First-principles data

Within SevenNet-0 (machine-learned potential), tetragonal Zr$_3$Hf$_2$N$_5$ (I4/mmm, tetragonal) is found to have a lowest q = 0 optical phonon frequency ν$_{opt}$ (minus sign if imaginary) of 69.63 cm^-1.
Within PET-OMat-S (machine-learned potential), tetragonal AgCo$_2$Ti$_2$ (P4/mbm, tetragonal) is found to have a lowest q = 0 optical phonon frequency ν$_{opt}$ (minus sign if imaginary) of 79.51 cm^-1.
Within MACE-MPA-0 (machine-learned potential), TiV2Ga3 (Cmmm) is found to have a lowest q = 0 optical phonon frequency ν$_{opt}$ (minus sign if imaginary) of 150.5 cm^-1.
Within LDA, tetragonal BiZnCs (P4/nmm, tetragonal) is found to have a lowest q = 0 optical phonon frequency ν$_{opt}$ (minus sign if imaginary) of 15.62 cm^-1.
Within PET-OMat-S+D3(BJ) (machine-learned potential), rhombohedral Cd$_4$MgSeTe$_4$ (R3m, rhombohedral) is found to have a lowest q = 0 optical phonon frequency ν$_{opt}$ (minus sign if imaginary) of 18.06 cm^-1.
Within SevenNet-l3i5 (machine-learned potential), NaZr3O6 (Cm) is found to have a lowest q = 0 optical phonon frequency ν$_{opt}$ (minus sign if imaginary) of 64.15 cm^-1.
Within MACE-MPA-0 (machine-learned potential), orthorhombic SnCuNiPd (Pmmm, orthorhombic) (under +3.6% shear between [001] and [010]) is found to have a lowest q = 0 optical phonon frequency ν$_{opt}$ (minus sign if imaginary) of 99.55 cm^-1.
Within GGA-PBEsol, SrIrIn (Pnma) is found to have a lowest q = 0 optical phonon frequency ν$_{opt}$ (minus sign if imaginary) of 53.74 cm^-1.
SnSSe (P63mc) (+1% biaxial strain in the (0001) plane) was studied in LDA, where its lowest q = 0 optical phonon frequency ν$_{opt}$ (minus sign if imaginary) equals 27.08 cm^-1.
Within SevenNet-l3i5 (machine-learned potential), trigonal Ta$_2$Mg$_4$O$_9$ (P3, trigonal) is found to have a lowest q = 0 optical phonon frequency ν$_{opt}$ (minus sign if imaginary) of 53.42 cm^-1.
rhombohedral Sn$_4$Ni$_2$Co (R-3m, rhombohedral) was studied in MACE-MPA-0 (machine-learned potential), where its lowest q = 0 optical phonon frequency ν$_{opt}$ (minus sign if imaginary) equals 83.71 cm^-1.
monoclinic C$_{22}$F$_{14}$ (perfluoropentacene) (C2/m, monoclinic) was studied in rVV10, where its lowest q = 0 optical phonon frequency ν$_{opt}$ (minus sign if imaginary) equals 22.61 cm^-1.
tetragonal TiTaBa$_2$O$_6$ (P4/mmm, tetragonal) was studied in MACE-MPA-0 (machine-learned potential), where its lowest q = 0 optical phonon frequency ν$_{opt}$ (minus sign if imaginary) equals 96.77 cm^-1.
tetragonal Ni$_4$PtCo$_2$Mn (P4/mmm, tetragonal) was studied in GGA-PBEsol, where its lowest q = 0 optical phonon frequency ν$_{opt}$ (minus sign if imaginary) equals 124.2 cm^-1.
orthorhombic Ni$_2$Sr$_3$O$_5$ (Immm, orthorhombic) was studied in MACE-MPA-0 (machine-learned potential), where its lowest q = 0 optical phonon frequency ν$_{opt}$ (minus sign if imaginary) equals 66.04 cm^-1.
tetragonal InCu$_6$V (P4/mmm, tetragonal) was studied in MACE-MPA-0 (machine-learned potential) (remark: not the ground state), where its lowest q = 0 optical phonon frequency ν$_{opt}$ (minus sign if imaginary) equals 79.29 cm^-1.